Within rev-vdW-DF2, the reaction 1/3 [CuI]3(g) → Cu(s) + 1/2 I2(g) (remark: this method missed its lab check, putting depositions too far uphill) is found to have an electronic reaction energy of 0.11 eV, a reaction free energy with each gas at 1 bar (200 °C) of 0.09 eV, a reaction free energy with each gas at 1 bar (300 °C) of 0.09 eV and a reaction free energy with each gas at 1 bar (400 °C) of 0.09 eV.

one O₂ molecule on a suspended pristine bilayer of hexagonal SiO₂ was studied in transition-state theory on rev-vdW-DF2 on r2SCAN+rVV10 geometries (remark: not checked against measurements; rough, by a factor of ten or more; no tunnelling), where its log10 of the rate of crossing the barrier through the sheet in s⁻¹ (per opening, from the gas at 1 bar, 25 °C) equals -3.4 and its log10 of the rate of crossing the barrier through the sheet in s⁻¹ (per opening, from the gas at 1 bar, 400 °C) equals 1.3.